DFT results

We ran r2SCAN meta-GGA on the Mössbauer hyperfine parameters of 151Eu in EuIn2Ni9 in No. 127 and found that its Eu isomer shift relative to EuF3 is -4.8 mm/s, its signed quadrupole coupling constant (QCC) of Eu is -4.84 mm/s, its EFG Vzz (Eu) is -3.85 ×10²¹ V/m² and its EFG asymmetry parameter η at the Eu site is 0.00.

We ran r2SCAN meta-GGA on the Mössbauer hyperfine parameters of 151Eu in EuGdMg2 in No. 123 and found that its Eu isomer shift relative to EuF3 is -7.1 mm/s, its signed quadrupole coupling constant (QCC) of Eu is -6.85 mm/s, its EFG Vzz (Eu) is -5.45 ×10²¹ V/m² and its EFG asymmetry parameter η at the Eu site is 0.07.

We ran r2SCAN+rVV10 on the Mössbauer hyperfine parameters of 151Eu in AgCl6EuK2 in No. 166 and found that its Eu isomer shift relative to EuF3 is -2.1 mm/s.

When the Mössbauer hyperfine parameters of 151Eu in Ag2BaEuF2S2 in No. 99 is calculated with r2SCAN meta-GGA, the Eu isomer shift relative to EuF3 is -13.3 mm/s, the signed quadrupole coupling constant (QCC) of Eu is 8.82 mm/s, the EFG Vzz (Eu) is 7.02 ×10²¹ V/m² and the EFG asymmetry parameter η at the Eu site is 0.00.

When the Mössbauer hyperfine parameters of 151Eu in Br3EuTl in No. 63 is calculated with r2SCAN+rVV10, the Eu isomer shift relative to EuF3 is -13.4 mm/s, the signed quadrupole coupling constant (QCC) of Eu is 4.38 mm/s, the EFG Vzz (Eu) is 3.48 ×10²¹ V/m² and the EFG asymmetry parameter η at the Eu site is 0.02.

When the Mössbauer hyperfine parameters of 151Eu in AgBr6EuFr2 in No. 225 is calculated with r2SCAN+rVV10, the Eu isomer shift relative to EuF3 is -3.5 mm/s.

When the Mössbauer hyperfine parameters of 151Eu in EuIrP in No. 198 is calculated with r2SCAN meta-GGA, the Eu isomer shift relative to EuF3 is -8.1 mm/s, the signed quadrupole coupling constant (QCC) of Eu is -0.46 mm/s, the EFG Vzz (Eu) is -0.36 ×10²¹ V/m² and the EFG asymmetry parameter η at the Eu site is 0.00.

We ran r2SCAN+rVV10 on the Mössbauer hyperfine parameters of 151Eu in C9H10EuN3O9 in No. 2 and found that its Eu isomer shift relative to EuF3 is 1.5 mm/s.

We ran r2SCAN meta-GGA on the 151Eu Mössbauer spectrum of EuUO3 in Pnma and found that its Eu isomer shift relative to EuF3 is -11.5 mm/s, its signed quadrupole coupling constant (QCC) of Eu is -17.79 mm/s, its EFG Vzz (Eu) is -14.2 ×10²¹ V/m² and its EFG asymmetry parameter η at the Eu site is 0.55.

When the Mössbauer hyperfine parameters of 151Eu in perovskite-type BEuRh3 is calculated with r2SCAN meta-GGA, the Eu isomer shift relative to EuF3 is 0.5 mm/s and the signed quadrupole coupling constant (QCC) of Eu is 0.00 mm/s.

When the Mössbauer hyperfine parameters of 151Eu in Ru-1212 (Cu2EuO8RuSr2) in No. 123 is calculated with r2SCAN meta-GGA, the Eu isomer shift relative to EuF3 is 0.5 mm/s.

When the Mössbauer hyperfine parameters of 151Eu in B4Eu2Rh5 in No. 69 is calculated with r2SCAN meta-GGA, the Eu isomer shift relative to EuF3 is -6.0 mm/s, the signed quadrupole coupling constant (QCC) of Eu is -21.38 mm/s, the EFG Vzz (Eu) is -17.0 ×10²¹ V/m² and the EFG asymmetry parameter η at the Eu site is 0.90.

We ran r2SCAN+rVV10 on the Mössbauer hyperfine parameters of 151Eu in Cl4EuSr in No. 123 and found that its Eu isomer shift relative to EuF3 is -14.8 mm/s, its signed quadrupole coupling constant (QCC) of Eu is 0.24 mm/s, its EFG Vzz (Eu) is 0.187 ×10²¹ V/m² and its EFG asymmetry parameter η at the Eu site is 0.00.

We ran r2SCAN meta-GGA on the Mössbauer hyperfine parameters of 151Eu in CaEuIn4Rh2 in No. 38 and found that its Eu isomer shift relative to EuF3 is -7.5 mm/s, its signed quadrupole coupling constant (QCC) of Eu is 12.12 mm/s, its EFG Vzz (Eu) is 9.64 ×10²¹ V/m² and its EFG asymmetry parameter η at the Eu site is 0.69.

When the Mössbauer hyperfine parameters of 151Eu in CaEuPb2 in No. 123 is calculated with r2SCAN meta-GGA, the Eu isomer shift relative to EuF3 is -9.3 mm/s, the signed quadrupole coupling constant (QCC) of Eu is -8.27 mm/s, the EFG Vzz (Eu) is -6.58 ×10²¹ V/m² and the EFG asymmetry parameter η at the Eu site is 0.00.

When the Mössbauer hyperfine parameters of 151Eu in Al4EuS7 in No. 31 is calculated with r2SCAN meta-GGA, the Eu isomer shift relative to EuF3 is -14.9 mm/s, the signed quadrupole coupling constant (QCC) of Eu is -8.38 mm/s, the EFG Vzz (Eu) is -6.67 ×10²¹ V/m² and the EFG asymmetry parameter η at the Eu site is 0.03.